DFT results

- tetragonal tungsten(VI) oxytetrachloride (WOCl4) (I4): an independent-particle absorption spectrum (r²SCAN+D4, shifted to HSE06's gap) (remark: on HSE06's gap) νd 6.7
- AgHfF5 (I-4), gap: HSE06, wavelength: 589, thickness: 500: an independent-particle absorption spectrum (PBEsol, shifted to HSE06's gap) νd 61.0